* lutetium oxide bromide (LuOBr) (space group P4/nmm): HSE06 computed least direct gap 5.48 eV
* lithium aluminum tetrafluoride (LiAlF4) (space group Cmc21): r²SCAN volume 11.1 Å³ per atom
* LaCuPO (space group P4/nmm): r²SCAN density 6.06 g/cm³, energy above competing phases 30 meV/atom, cohesive energy 5.47 eV/atom, states at Fermi level 0.36 per eV per atom
* LaCoBe2 (space group R3m): r²SCAN+rVV10 energy above competing phases 157 meV/atom, states at Fermi level 0.65 per eV per atom